{"compound": "Ga-Zn-O in the amorphous phase (Ga:Zn at. ratio 1:2)", "system": "Ga atom (bonded to 4 O; 3.80 Å from the defect) (the lower in coupling of 2 such) at an O vacancy with one H 3.9 Å away (charge -1; as H on metal; the missing O was bonded to 4 Zn; the metals nearest to the vacant site are Zn at 1.6 Å, Zn at 1.8 Å, Zn at 1.9 Å, Zn at 2.1 Å and Zn at 2.9 Å)", "method": "r²SCAN", "remark": "such values missed their lab check; a learned potential made the glass; it may ionize in a larger cell; metals trap two of the electrons, and in HSE06 such forms are almost never as stable as charge +1", "C_Q (e²qQ/h) of ⁷¹Ga [MHz]": -11.2, "electric field gradient asymmetry parameter": 0.08}
{"compound": "amorphous InGaZnO_x (In/Ga/Zn molar ratio 3/2/1)", "system": "Ga atom (bonded to 4 O; 2.77 Å from the defect) at interstitial H (charge -1; as a hydroxyl; nearest metals In at 2.6 Å, Zn at 2.6 Å, In at 2.7 Å, Ga at 2.8 Å and Ga at 3.0 Å)", "method": "HSE06 on r2SCAN geometries", "remark": "such values missed their lab check; a learned potential made the glass; it may ionize in a larger cell; metals trap two of the electrons, and in HSE06 such forms are almost never as stable as charge +1", "C_Q (e²qQ/h) of ⁷¹Ga [MHz]": -18.1}
{"compound": "Ga-Zn-O in the amorphous phase (Ga:Zn at. ratio 5:1)", "system": "Ga atom (bonded to 4 O and 1 H; to 5 O without the defect; 1.79 Å from the defect) at an O vacancy holding two H (charge +2; as one H on metal and a hydroxyl; the missing O was bonded to 3 Ga; nearest metals Ga at 1.9 Å, Ga at 2.0 Å, Ga at 2.1 Å, Zn at 3.0 Å and Ga at 3.1 Å)", "method": "HSE06 on r2SCAN geometries", "remark": "such values missed their lab check; a learned potential made the glass; the sign means little, as η is near 1", "C_Q (e²qQ/h) of ⁷¹Ga [MHz]": -33.9}
{"compound": "amorphous InGaZnO_x (In/Ga/Zn molar ratio 2/1/1)", "system": "Ga atom (bonded to 6 O; 3.47 Å from the defect) at two interstitial H from a split H2 (charge 0; as one H on metal and a hydroxyl; the metals nearest to either H are In at 1.7 Å, Zn at 2.5 Å, Ga at 2.6 Å, In at 2.6 Å and Ga at 3.0 Å)", "method": "HSE06 on r2SCAN geometries", "remark": "such values missed their lab check; a learned potential made the glass; the structure isn't a minimum in HSE06", "C_Q (e²qQ/h) of ⁷¹Ga [MHz]": -23.0}
{"compound": "In-Ga-O in the amorphous phase (In:Ga at. ratio 1:2)", "system": "Ga atom (neighbours O at 1.89, 1.92, 1.97 and 2.13 Å; H at 1.68 Å; nearest metal Ga at 3.02 Å; 1.68 Å from the defect) at an O vacancy with one H 3.6 Å away (charge -1; as H on metal; the missing O was bonded to 1 In and 2 Ga; the metals nearest to the vacant site are In at 1.5 Å, Ga at 1.7 Å, In at 2.5 Å, Ga at 3.0 Å and Ga at 3.3 Å)", "method": "r²SCAN", "remark": "such values missed their lab check; a learned potential made the glass; metals trap two of the electrons, and in HSE06 such forms are almost never as stable as charge +1", "C_Q (e²qQ/h) of ⁷¹Ga [MHz]": -18.2, "electric field gradient asymmetry parameter": 0.76}
{"compound": "amorphous InGaZnO_x (In/Ga/Zn molar ratio 1/3/2)", "system": "Ga atom (with a share of the trapped electrons; neighbours O at 1.87, 1.92 and 1.93 Å; nearest metal Ga at 2.50 Å; 1.6 Å from the defect) at an O vacancy with one H 2.2 Å away (charge -1; as H on metal; the missing O was bonded to 3 Ga; the metals nearest to the vacant site are Ga at 1.6 Å, Ga at 1.6 Å, Ga at 2.5 Å, Ga at 3.2 Å and Ga at 3.3 Å)", "method": "r²SCAN", "remark": "such values missed their lab check; a learned potential made the glass; metals trap two of the electrons, and in HSE06 such forms are almost never as stable as charge +1", "C_Q (e²qQ/h) of ⁷¹Ga [MHz]": -21.5, "electric field gradient asymmetry parameter": 0.64}
{"compound": "Ga-Zn-O in the amorphous phase (Ga:Zn at. ratio 2:1)", "system": "Ga atom (with a share of the trapped electrons; neighbours O at 1.89, 1.91 and 1.97 Å; nearest metal Ga at 2.53 Å; 3.12 Å from the defect) at an O vacancy holding one H (charge -1; as H on metal; the missing O was bonded to 2 Ga and 1 Zn; nearest metals Ga at 1.8 Å, Ga at 1.9 Å, Ga at 3.1 Å, Ga at 3.1 Å and Zn at 3.3 Å)", "method": "HSE06 on r2SCAN geometries", "remark": "such values missed their lab check; a learned potential made the glass; metals trap two of the electrons", "C_Q (e²qQ/h) of ⁷¹Ga [MHz]": -21.1, "electric field gradient asymmetry parameter": 0.33}
{"compound": "In-Ga-O in the amorphous phase (In:Ga at. ratio 1:1)", "system": "Ga atom (bonded to 4 O; to 5 O without the defect; 2.38 Å from the defect) at an O vacancy holding one H (charge +1; as H on metal; the missing O was bonded to 1 In and 2 Ga; nearest metals Ga at 1.9 Å, In at 2.2 Å, Ga at 2.4 Å, Ga at 2.9 Å and Ga at 3.5 Å)", "method": "HSE06 on r2SCAN geometries", "remark": "such values missed their lab check; a learned potential made the glass", "C_Q (e²qQ/h) of ⁷¹Ga [MHz]": -32.3}